Calculated properties

Q: What does r²SCAN give for a (112̄0)-oriented surface of Ba₂SrCa (space group R3m) (6.2 Å thick film) (remark: doubtful: the cells may differ in a second way, such as a distortion that only some of them made, so their differences needn't come from the stated change)?
A: The N(E) within ~0.2 eV of EF is 1.800 states/eV per atom.

Q: What does mBEEF give for a thin (100)-oriented layer of Fe₄Ni₅ (≈11-Å-thick layer, film plane {110} in the underlying cubic frame, outermost Fe exchanged for Ru)?
A: The work function Φ is 4.34 eV.

Q: What does PET-OMat-S (machine-learned potential) give for a (010)-oriented surface of Pd₃Ag₂Sn (space group Cmmm) (6.1 Å thick film)?
A: The γ_surf is 1.11 J/m^2.

Task: estimate the HSE12s result for a (100)-oriented surface of TiGeO₄ (space group C2/m) (4.7 Å thick film).
Answer: E_vac − E_CBM 3.70 eV

Task: estimate the r²SCAN+D3(BJ) result for Hf at the Cd position in chalcopyrite CdSiAs₂ (space group I4̄2d) (1 of 10 replaced).
Answer: M_tot per cell 1.999 μ_B and maximum local spin moment 0.700 μ_B

Q: What does SevenNet-0 (machine-learned potential) give for Hf₄VGa₃ (space group I4/mcm)?
A: The single-crystal elastic constant C44 is 16.77 GPa, the Voigt-Reuss-Hill Poisson ratio ν_VRH is 0.428, the longitudinal acoustic velocity (polycrystalline average) is 3.674 km s⁻¹, the polycrystalline transverse sound velocity is 1.301 km s⁻¹ and the θD^el is 166.8 K.

Q: What does r²SCAN+SOC give for a (001)-oriented surface of Nb₂VAu₂ (space group I4/mmm) (7.6 Å thick film)?
A: The γ_surf is 1.65 J/m^2.

Task: estimate the LDA result for a (101)-oriented surface of MoCu (space group P4/mmm) (8.7 Å thick film).
Answer: work function Φ 5.41 eV

Task: estimate the r²SCAN+SOC result for the (001) surface of NbRhPt3 (space group Cmcm) (5.8 Å film) (remark: doubtful: it includes the strain energy of another functional's geometry).
Answer: γ_surf 2.55 J/m^2

Task: estimate the r²SCAN result for a (001)-oriented surface of Sc₂ZrN₃ (space group Immm) (14.3 Å thick film).
Answer: mean NN distance 2.186 Å, z_max − z_min of the slab's atomic positions 12.56 Å and shortest interatomic distance 2.119 Å

Task: estimate the r²SCAN+rVV10 result for a neutral Sb monovacancy in Au₅AgSb (space group P4/mmm) (28-atom host supercell, chemical potentials taken from the elemental phases).
Answer: defect formation enthalpy ΔHf 1.03 eV

Q: What does PET-OMAD-S (machine-learned potential) give for a (112̄0)-oriented surface of NbCu₂ (space group P6/mmm) (6.4 Å thick film)?
A: The γ_surf is 2.06 J/m^2.

Q: What does r²SCAN give for Au substituting for Cd (site 1 of 7) in Cd7HgSe7Te (space group P3m1) (1 in 21)?
A: The substitution energy is 2.36 eV.

Task: estimate the GGA-PBEsol result for Pt12AlGa3 (space group P-42m).
Answer: N(E) within ~0.4 eV of EF 0.529 states/eV per atom and Pt₃Al–Pt₃Ga mixing energy (I4/mcm endmembers as reference) -0.091 meV per atom

Q: What does PBEsol+D3 give for CaLaAuSn (space group F4̄3m)?
A: The calculated E_LUMO − E_HOMO is 0.000 eV.

Q: What does MVS give for the neutral He interstitial in beta-Hg (calculated in a cell of 32 atoms)?
A: The N(E) within ~0.4 eV of EF is 0.308 states/eV per atom.

Q: What does r²SCAN give for Li at the Ti position in Ti₃Ni₄ (space group R3̄) (1 of 12 replaced)?
A: The N(E) within ~0.4 eV of EF is 0.770 states/eV per atom.

Task: estimate the mBEEF result for a 2D sheet of Zr₄S₅SeTe₂ (space group Pm) (1 layer thick).
Answer: calculated energy gap 0.32 eV

Q: What does r²SCAN+rVV10 give for a (100)-oriented surface of NiAuSn₂ (space group Pmmn) (7.7 Å thick film)?
A: The N(E) within ~0.2 eV of EF is 0.509 states/eV per atom.

Q: What does HSE06 give for a neutral Cs self-interstitial in CsTiTe₂ (space group C2/c) (calculated in a cell of 32 atoms)?
A: The M_tot per cell is 9 μ_B and the maximum local spin moment is 1.224 μ_B.

Task: estimate the BEEF-vdW result for a (110)-oriented surface of rock-salt ScSe (15.3 Å thick film) (remark: doubtful: it includes the strain energy of another functional's geometry).
Answer: γ_surf 0.79 J/m^2

Q: What does PBEsol+D3(BJ) give for BeCd₃Se₄ (space group P4̄3m)?
A: The calculated energy gap is 1.04 eV.

Task: estimate the GGA-PBEsol result for Zn at the Ni position (site 3 of 4) in Sc₂Ni₉Ga (space group P4/mmm) (1 of 36 replaced) (remark: doubtful: two programs disagree under PBEsol).
Answer: M_tot per cell 4.731 μ_B

Q: What does GGA-PBEsol give for a (001)-oriented surface of MnNiGe (space group Pnma) (10.5 Å thick film)?
A: The γ_surf is 2.08 J/m^2.

Q: What does HLE16 give for Ag at the Hg position in Mg₃HgSe₄ (space group Pmn2₁) (1 of 4 replaced)?
A: The M_tot per cell is 0.997 μ_B and the maximum local spin moment is 0.196 μ_B.

Task: estimate the LDA result for Cs2Mg2Zn6AsP5 (space group Fmm2).
Answer: calculated energy gap 0.53 eV

Q: What does r²SCAN give for Mg₅Zn₇Ge₆O₂₄ (space group P1) (remark: doubtful)?
A: The harmonic average of the effective mass of holes over crystal directions is 4.426 m_e.

Task: estimate the GGA-PBEsol result for Nb at the W position (next to 6 Mo and 2 W) in W₅Mo₇ (space group C2/m) (1 of 15 replaced).
Answer: substitution energy -0.38 eV

Task: estimate the PET-MAD-S 1.6 (machine-learned potential) result for LaRh₄In₆ (space group I4̄2m).
Answer: single-crystal elastic constant C44 36.22 GPa, Voigt-Reuss-Hill Poisson ratio ν_VRH 0.332, longitudinal acoustic velocity (polycrystalline average) 4.258 km s⁻¹, polycrystalline transverse sound velocity 2.138 km s⁻¹ and θD^el 256.2 K

Task: estimate the r²SCAN+D3(BJ)-ATM result for a neutral Zn-on-Ag antisite defect (site 1 of 7) in AuAg₁₄Zn (space group Amm2) (calculated in a cell of 32 atoms).
Answer: N(E) within ~0.4 eV of EF 0.248 states/eV per atom

Q: What does HISS give for a (101̄0)-oriented surface of WCo₄Al (space group P3̄m1) (4.0 Å thick film)?
A: The calculated energy gap is 0.00 eV.

Q: What does GGA-PBEsol give for Zn at the Al position in La₂PtAl₃ (space group R3̄m) (1 of 12 replaced)?
A: The N(E) within ~0.4 eV of EF is 0.582 states/eV per atom.